According to CCSD(T)//ωB97X-D3(BJ), F-atom loss on electron ionization of gaseous CFClBr (products: CClBr⁺ + F + 2 e⁻) (remark: not checked against measurements) has a thermochemical threshold at 0 K of 13.12 eV.

According to ωB97M-V//ωB97X-D3(BJ), Cl-atom loss on electron ionization of gaseous BCl₂Br (products: BClBr⁺ + Cl + 2 e⁻) (remark: not checked against measurements) has a thermochemical threshold at 0 K of 12.25 eV.